p(2×2)-O/Ir(111) (0.25 ML, fcc hollow), C atom (bonded to 3 H and Pt; 4.3 Å above the adsorbate-free surface's top heavy atom; one of 2 alike) of intact adsorbed Pt(MeCp)Me3, coverage 0.98 per nm² / r²SCAN ΔSCF on r²SCAN+rVV10 geometries (remark: its lab check passed, but had no case like this; a charge-transfer final state, so the main line may lie higher) / core-level C 1s binding energy (from the Fermi level, calibrated to one measured line) 283.97 eV
amorphous In-Ga-Zn oxide (In:Ga:Zn = 3:2:1), In atom (neighbours O at 2.10, 2.16, 2.17 and 2.21 Å; H at 1.81 Å; nearest metal In at 3.26 Å; 1.81 Å from the defect) at an O vacancy holding two H (charge 0; as two H on metals; the missing O was bonded to 2 In, 1 Ga and 1 Zn; nearest metals Zn at 1.9 Å, Ga at 2.1 Å, In at 2.5 Å, In at 3.1 Å and In at 3.6 Å) / LAK ΔSCF on r²SCAN geometries (remark: not checked against measurements; a learned potential made the glass) / core-level In 3d binding-energy shift (relative to its element's mean in the defect-free film) -0.23 eV
beta-Si₃N₄, iridium on the silicon site (IrSi), in its lowest form at each charge / r²SCAN (remark: the supercell may bias an open shell's anisotropy; not checked against measurements) / lowest principal value of the elastic dipole (positive if it expands the crystal) (charge 0) 1.0 eV / middle principal value of the elastic dipole (positive if it expands the crystal) (charge 0) 10.9 eV / highest principal value of the elastic dipole (positive if it expands the crystal) (charge 0) 19.8 eV
CF₂ on Ge(100)(2×1) with a single OH and a single H on each dimer, the OH groups aligned on one side of the row, coverage 0.78 per nm², intact / RPBE-D3//r²SCAN+rVV10 (remark: not checked against measurements; at best metastable, as a reacted form is lower in r2SCAN+rVV10) / adsorption energy (negative if bound) -0.29 eV
ScFeB4 (space group Pbam), r2SCAN structure, axes c < a < b / GGA-PBEsol / product ρλ of resistivity and mean free path (constant mean free path, along a) 22.1 ×10⁻¹⁶ Ω m² / product ρλ of resistivity and mean free path (constant mean free path, along b) 20.2 ×10⁻¹⁶ Ω m² / product ρλ of resistivity and mean free path (constant mean free path, along c) 21.4 ×10⁻¹⁶ Ω m² / product ρλ of resistivity and mean free path (constant mean free path, from the conductivity's mean over directions) 21.2 ×10⁻¹⁶ Ω m²
gaseous OsO⁻, quartet, anion of: osmium monoxide / ωB97M-V//ωB97X-D3(BJ) (remark: the doublet is spin-contaminated, so the true gap may differ much) / electronic energy of the doublet relative to the quartet 0.47 eV
hydrogen-terminated silicon (111) surface (one H per topmost atom) after replacing 5.2 hydrogen atoms per square nanometer with bromine, recoil ejection of SiBr from the surface, kick along the outward normal to the group SiBr as a whole, which has 3 Si-Si bonds to the surface and whose Si lies 2.23 Å below the highest atom, 1.15 nm² cell at 0 K / RPBE on r²SCAN geometries (remark: the same calculation in r2SCAN missed its lab check on differences between elements' cohesive energies) / frozen-atom removal energy (to take neutral SiBr far away with every atom frozen) 5.06 eV
CH₂CH* on TiSi₂(131) (C54 phase, Si/Ti termination, cell with a < b < c) / r²SCAN+rVV10//rev-vdW-DF2 (remark: the same calculation in rev-vdW-DF2 missed its lab check) / formation energy (against CH4(g) and H2(g)) 1.40 eV
bare Cu(111), surface Cu atom (bonded to 9 Cu, and to O of the adsorbate; 0.1 Å above the adsorbate-free surface's top heavy atom) beside intact adsorbed acetylacetone (enol), coverage 1.14 per nm² / RPBE ΔSCF on r²SCAN+rVV10 geometries (remark: its lab check passed, but had no case like this) / core-level Cu 2p3/2 binding energy (from the Fermi level, calibrated to one measured line) 932.46 eV / core-level Cu 2p3/2 binding-energy shift (relative to the substrate's own line) -0.35 eV
bixbyite In₂O₃ (space group No. 206), nickel on the indium site (NiIn), charge -1, spin 1, on the In site with 6 O at a mean 2.18 Å, about S6 symmetry, nucleus: In with 6 O at 2.15 to 2.23 Å, 3.3 Å from the atom with the most spin, mean of 6 alike / PBEsol on HSE06 geometries (remark: the isotropic part lacks core polarization) / isotropic ¹¹⁵In hyperfine coupling a -57.5 MHz / axial ¹¹⁵In hyperfine coupling b (A∥ = a + 2b) -0.40 MHz
Mo (space group No. 229), adsorbed atomic F on the (110) surface, unreconstructed, with the step along [1-11], on the vicinal (5 4 -1) surface with terraces 11.5 Å wide, one F per 8.1 Å of step, with F in the terrace's middle, bonded to 2 Mo of the terrace / r²SCAN+rVV10 on rescaled PBEsol geometries (remark: not checked against measurements) / energy relative to its best terrace site 0.09 eV
amorphous SiO₂ with an amorphous Hf₀.₅Zr₀.₅O₂ overlayer, Zr atom (bonded to 7 O at 2.03 to 2.80 Å; 4.9 Å into the amorphous Hf0.5Zr0.5O2 from the interface) in a stack / HSE06 (remark: one small model of the interface) / intrinsic-atomic-orbital (IAO) charge of Zr (ground state) 1.59 e